First-principles data

Calculations on bismuth aluminum gallium oxide (Bi₄AlGa₃O₁₂) (space group #3) with SevenNet-0 (machine-learned potential) yield a volume of 14.3 Å³ per atom.